Calculated properties

Pca2_1 HfO₂ (011) slab in vacuum (8 cation layers), polar axis c, at -1.5% biaxial strain, bare, faces named by its polarization as cut | r2SCAN+rVV10 (remark: not checked against measurements; the film left that phase as it relaxed, and what it became depends on the search) | mean bond length in cation layer 1 (counted from the polarization's positive face): 2.097 Å | mean bond length in cation layer 2 (counted from the polarization's positive face): 2.123 Å | mean bond length in cation layer 3 (counted from the polarization's positive face): 2.108 Å | mean bond length in cation layer 4 (counted from the polarization's positive face): 2.114 Å | mean bond length in cation layer 5 (counted from the polarization's positive face): 2.114 Å | mean bond length in cation layer 6 (counted from the polarization's positive face): 2.108 Å
initially bare W(110), then modified (added Cl: 7.1 per nm²), recoil ejection of Cl from the surface, kick along the outward normal to the Cl atom, which has 3 Cl-W bonds to the surface and is outermost, 0.85 nm² cell at 0 K, one trajectory after a recoil of 4.3 eV | r2SCAN molecular dynamics (remark: the fragment may still share charge with the slab where its flight was stopped) | force pulling the Cl back (at 10.65 fs): 1.81 eV/Å | force pulling the Cl back (at 23.43 fs): 1.70 eV/Å | force pulling the Cl back (at 38.42 fs): 1.30 eV/Å | force pulling the Cl back (at 53.03 fs): 0.90 eV/Å | force pulling the Cl back (at 73.34 fs): 0.54 eV/Å | force pulling the Cl back (at 96.33 fs): 0.22 eV/Å
Mg at the Σ3 (112)[11̄0] symmetric tilt grain boundary of bcc Mo, one solute atom per 0.73 nm² | RPBE (remark: only its sign in r2SCAN was checked against measurements) | Rice-Wang change in the work of separation per solute atom (negative if embrittling) (solute at its most stable site on either fracture surface): -1.45 eV
decomposition of adsorbed SiCl₃OCH(CH₂N(CH₃)₂)(CH₃) to adsorbed dmap and SiCl₃ on silicon-terminated NiSi₂(111), dmap: 1-dimethylamino-2-propoxide | optB88-vdW//rev-vdW-DF2 (remark: the same calculation in rev-vdW-DF2 missed its lab check; a lower path, on which other bonds change too, may exist; only an estimate, as no saddle converged) | activation barrier from the adsorbed reactant: 1.47 eV | energy of the transition state relative to the gas-phase reactant: 0.20 eV
SiO₂ glass, one Xe atom, at one cell's bottleneck, in a ring of 8 Si and 8 O atoms, centred 2.06 Å from the nearest atom of the undisturbed glass, closest contact Xe to O 2.79 Å | r2SCAN+rVV10 (remark: a learned potential made the glass) | length of the hop over the barrier: 7.2 Å | largest net move of an atom of the glass in the hop over the barrier: 0.6 Å | barrier of that single hop from its shallower side (at coarser settings): 1.48 eV | barrier of that single hop from its deeper side (at coarser settings): 2.74 eV
amorphous TiO2 with 4.1 OH per nm², tetrakis(dimethylamido)titanium adsorbed on a full inhibitor layer of aniline (bound by aniline + OH* → C6H6N* + H2O; 2.7 per nm²), less one molecule per cell,, 1.46 nm² cell | r2SCAN+rVV10 (remark: one patch of a glass that a learned potential made) | shortest distance from the molecule's Ti to the surface's O: 2.29 Å | shortest distance from the molecule's N to the surface's Ti: 2.18 Å | height of the precursor's Ti above the undisturbed layer's top heavy atom: -1.3 Å | net Bader charge of the adsorbed molecule: 0.22 e
bare C54-TiSi2(001), F atom (in F4W; bonded to W, and to Ti of the surface; one of 2 alike) of reacted WF6 (split into F4W (on Si and Ti), F (on Si and Ti) and F (on Ti)), coverage 0.64 per nm² | RPBE ΔSCF on r2SCAN+rVV10 geometries (remark: not checked against measurements; the thin slab distorts; the surface is metastable, as it has a lower form; other products may be lower) | core-level F 1s binding-energy shift (relative to F bonded to W in gaseous WF6, after adding the adsorbate-free surface's work function): -4.23 eV
InGaZnO₄ (amorphous, low density, 5.24 g/cm³), O atom (bonded to 2 In, 1 Ga and 1 Zn at 1.86 to 2.53 Å), defect-free, quenched sample 3 | HSE06 on r2SCAN geometries (remark: such values missed their lab check; a learned potential made the glass) | quadrupole coupling C_Q of ¹⁷O: -3.81 MHz
one Nb atom on free-standing monolayer h-BN with a six-atom hole (one ring), where it lands | r2SCAN+rVV10 | Bader charge of Nb: 1.26 e | Hirshfeld moment of Nb: 2.26 μB | net spin moment: 3 μB | shortest Nb-N distance: 2.11 Å | shortest Nb-B distance: 2.33 Å
a free-standing (001) film of 3 cation layers cut from polar orthorhombic (Pca21) ZrO2, polar axis c, with 1 × (F⁻ added on the positive face and O replaced by F on the negative face) per 27 Å² cell | r2SCAN+rVV10 (remark: not checked against measurements) | mean bond length of F bound to 2 cations (at the polarization's positive face): 2.24 Å | mean Bader charge of F bound to 2 cations (at the polarization's positive face): -0.79 e | mean bond length of O bound to 2 cations (at the polarization's positive face): 2.02 Å | mean Bader charge of O bound to 2 cations (at the polarization's positive face): -1.29 e | mean bond length of O bound to 3 cations (at the polarization's positive face): 2.14 Å | mean Bader charge of O bound to 3 cations (at the polarization's positive face): -1.26 e
adsorbed N₂H₄ on amorphous Al₂O₃ at an OH coverage of 7.2 groups per nm², coverage 0.90 per nm², intact | HSE06-D3//r2SCAN+rVV10 (remark: not checked against measurements; one small patch, and a learned potential made the glass; the surface is metastable, as it has a lower form) | adsorption energy (negative if bound): -1.44 eV
the reaction cyclo[C(C)CCHCHCHCH]* → cyclo[C(C)CCCHCHCH]* + H* on Ru(10-15) | optB88-vdW//rev-vdW-DF2 (remark: the same calculation in rev-vdW-DF2 missed its lab check) | activation barrier from the adsorbed reactant: 1.26 eV
HfZrO4 (space group P-1), interstitial Fe, an ordered alloy | DD-RSH-CAM (remark: a lower state may be missing; this method missed its lab check on levels) | zero phonon line (electron capture at charge +3): 4.61 eV | relaxation energy (electron capture at charge +3): 1.54 eV | mean phonon energy (electron capture at charge +3): 83 meV | lower bound on the Huang Rhys factor (electron capture at charge +3): 18.6 | classical barrier to nonradiative capture (electron capture at charge +3): 1.54 eV | emission peak if radiative (electron capture at charge +3): 3.07 eV
Sc-substituted AlN in the layered hexagonal phase, kept flat, with Sc at 27.1% cation-site occupancy, clamped to the wurtzite phase's (0001) plane at 0% biaxial strain, one quasi-random Al35Sc13N48 cell | r2SCAN+rVV10 | effective coordination number of Al: 3.6 | mean bond length of Al: 1.851 Å | effective coordination number of Sc: 4.3 | mean bond length of Sc: 2.034 Å | effective coordination number of N: 3.6 | mean bond length of N: 1.889 Å
the gas-phase dissociative electron attachment e⁻ + Al(O)Me → AlMe + O⁻ | B2GP-PLYP-D3(BJ)//ωB97X-D3(BJ) (remark: not checked against measurements) | thermochemical threshold energy at 0 K: 3.90 eV
Si (silicon) (space group Fd3̄m), Cu interstitial at the (111) intrinsic stacking fault, charge +1, relative to its lowest site in the bulk | r2SCAN (VASP) (remark: not checked against measurements) | site energy (0.0 Å from the fault's middle, beside 6 Si): -0.068 eV | site energy (1.6 Å from the fault's middle, beside 2 Si): -0.014 eV | site energy (1.6 Å from the fault's middle, beside 6 Si, the lower of its 2 distinct values): 0.029 eV | site energy (1.6 Å from the fault's middle, beside 6 Si, the higher of its 2 distinct values): 0.202 eV | site energy (3.0 Å from the fault's middle, beside 6 Si): 0.016 eV | site energy (4.4 Å from the fault's middle, beside 4 Si): -0.020 eV
a free-standing (-111) film of 6 cation layers cut from monoclinic (P21/c) HfO2, bare, doped with 2 Gd for Hf and 1 O vacancy per 44 Å² cell, dopants in the second cation layer | r2SCAN+rVV10 (remark: not checked against measurements) | solution energy (taking up bixbyite Gd2O3 and giving off monoclinic HfO2): 0.475 eV per Gd | change on doping in the vacuum-level step (face near the dopants minus far face): -0.01 eV
wurtzite GaN (space group P63mc), Ba on Ga's site, charge -1 | DFT-r2SCAN | distance from Ba to N (the 3 nearest N): 2.43 Å | stretching force constant between Ba and N (the 3 nearest N): 7.2 eV/Å² | distance from Ba to N (the 4th nearest N): 2.48 Å | stretching force constant between Ba and N (the 4th nearest N): 6.1 eV/Å²
Cl on O's site in amorphous In-Ga oxide (In:Ga = 1:2), at an O site originally bonded to Ga at 1.88 Å, Ga at 1.94 Å, Ga at 2.03 Å, Ga at 2.07 Å | HSE06 (relaxed in HSE06) (remark: a learned potential made the glass; not checked against measurements; one site in one model; includes a lasting rearrangement of the glass) | reaction energy of filling the O vacancy (negative if favourable) (from ½Cl2, charge 0 when empty and +1 when filled, Fermi level at the conduction band minimum): -0.28 eV | reaction energy of filling the O vacancy (negative if favourable) (from ½Cl2, charge +2 when empty and +1 when filled, Fermi level at the conduction band minimum): -0.63 eV
zinc blende AlN co-doped with 4.17% Zn and 2.08% V on the cation sites, stress-free, one quasi-random Al45Zn2VN48 cell | HSE06 on r2SCAN+rVV10 geometries (remark: not checked against measurements) | energy relative to the wurtzite phase: 58.7 meV per formula unit
the reaction cyclo[CH(O)CH2CHCHCHCHCH2CH]* + O* → cyclo[C(O)CH2CHCHCHCHCH2CH]* + OH* on Cu(111) | optB88-vdW//rev-vdW-DF2 (remark: the same calculation in rev-vdW-DF2 missed its lab check) | activation barrier from the separately adsorbed reactants: 1.17 eV
protonolysis reaction PtCl₂(CO)₂(g) + HI(g) → PtClI(CO)₂(g) + HCl(g) | transition-state theory with Eckart tunneling on PBE0-D3(BJ)//ωB97X-D3(BJ) (remark: the same calculation in ωB97M-V missed its lab check on rates) | log10 of the rate constant in cm³ molecule⁻¹ s⁻¹ (100 °C, high-pressure limit): -18.8 | log10 of the rate constant in cm³ molecule⁻¹ s⁻¹ (200 °C, high-pressure limit): -17.6 | log10 of the rate constant in cm³ molecule⁻¹ s⁻¹ (300 °C, high-pressure limit): -16.8 | log10 of the rate constant in cm³ molecule⁻¹ s⁻¹ (400 °C, high-pressure limit): -16.2
amorphous Si₃N₄, surface groups: 4.3 NH₂/nm² + 4.3 NH/nm², reaction [C2H3O2]* + Ru(EtCp)(dmpd) → dmpd* + [C2H3O2]Ru(EtCp) (Ru(EtCp)(dmpd) = (2,4-dimethylpentadienyl)(ethylcyclopentadienyl)ruthenium) at a full inhibitor layer of acetic acid (bound by AcOH + NH2* → C2H3O2* + NH3; 4.3 per nm²), less one molecule per cell,, 1.16 nm² cell, gas at 10 Pa | transition-state theory on ωB97M-V//r2SCAN+rVV10 (remark: not checked against measurements; from a constrained structure, not a true saddle; its edge-sharing tetrahedra may be unusually reactive; one patch of a glass that a learned potential made; the slab has a lower form; with estimated vibrations) | log10 of the rate constant of the reaction from the adsorbed state in s⁻¹ (250 °C): -33.4
indium gallium oxide (amorphous, 3 In per 1 Ga), O atom (bonded to 4 In at 2.19 to 2.36 Å), defect-free, quenched sample 1 | r2SCAN with semicore states (remark: such values missed their lab check; a learned potential made the glass) | quadrupole coupling C_Q of ¹⁷O: -1.76 MHz